DFT results

According to transition-state theory on r2SCAN+rVV10, the reaction Ta(NMe2)5 → Ta(NMe2)4* + NMe2* (Ta(NMe2)5 = pentakis(dimethylamido)tantalum) at a full inhibitor layer of aniline (bound by aniline → C6H6N* + ½ H2; 2.7 per nm²), less one molecule per cell, on bare W(110) (1.48 nm² cell, gas at 10 Pa) (remark: not checked against measurements; with estimated vibrations) has a log10 of the prefactor of the reaction from the adsorbed state in s⁻¹ at 250 °C of 9.6 and a base-10 logarithm of the unimolecular rate constant from the adsorbed state in s⁻¹ at 250 °C of -7.8. According to r2SCAN+rVV10, the reaction MoCl5 → MoCl4* + Cl* at a full inhibitor layer of octylphosphonic acid (bound by OctPO3H2 → PC8H18O3* + ½ H2; 5.0 per nm²) on clean TiN(100) (1.78 nm² of surface per supercell) (remark: not checked against measurements; an unconfirmed saddle) has an ETS − E(separated reactants) of -0.42 eV and an ETS(inhibited) − ETS(uninhibited), each at its best site of 5.21 eV.